Calculated properties

Within OFR2, Rh4Cu(110) (I4/m, tetragonal) (12.6 Å thick film) is found to have a work function of 4.76 eV.